First-principles data

RPBE on rescaled rev-vdW-DF2 geometries predicts that substitutional F at the W site 5.1 Å below the Si-terminated (112) surface of tetragonal WSi₂ (F relaxes off the site) (remark: the same calculation in rev-vdW-DF2 missed its lab check on pure metals) has a substitution energy of F for W (F referenced to gas-phase HF minus ½ H₂, W to solid W) of 4.03 eV.
HISS predicts that interstitial N in monoclinic HfO2 (P21/c) (net spin 0 μB at charge +1 and 1 μB at charge 0, in a metastable form at charge 0) (remark: depends on the cell's size; from an extrapolated curve; such values missed their lab check) has a reorganisation energy λ for q = 0, starting at the q = +1 equilibrium geometry of 0.82 eV and a Huang–Rhys factor in charge state 0, starting from the geometry of charge state +1 of 21.